DFT results

## ordered Sn₀.₅Ge₀.₅Se [R3̄m, no. 166], +2.4% (0001) biaxial strain
PBE results
energy relative to the unstrained structure: 7.201 meV per atom
mean biaxial stress (tension positive): 1.899 GPa

## ordered Mg₀.₅Zn₀.₅O [Pm, no. 6], -1% (010) biaxial strain
PET-OMAD-S (machine-learned potential) results
energy relative to the unstrained structure: 1.179 meV per atom
mean biaxial stress (tension positive): -1.555 GPa